Computed values

In experiments on WS2 (C7, P63/mmc), the formation enthalpy is -259.4 kJ/mol (298.15 K). When WS2 (#190) is calculated with HSE06+D3, the energy of formation is -0.89 eV/atom. We ran r2SCAN meta-GGA on Mg2Ti3O8(110) surface (#212) and found that its surface energy is 0.94 J/m2. We ran r2SCAN+rVV10 on Po5Te4I (#139) and found that its net moment is 0.00 μB/atom. When Cu2SbI2 (R3m) is calculated with HSE06+D3, the volume is 27.8 Å³/atom. We ran r2SCAN meta-GGA on Ni2FeO4 (Cmmm) and found that its net moment is 0.00 μB/atom. We ran r2SCAN meta-GGA on AcPb3 (Pm-3m) and found that its net moment is 0.00 μB/atom. We ran r2SCAN+rVV10 on MgHfN2 (#166) and found that its volume is 11.1 Å³/atom. We ran r2SCAN+rVV10 on Tl2CaS2 (R-3m) and found that its shear modulus is 17 GPa and its Young's modulus is 42 GPa.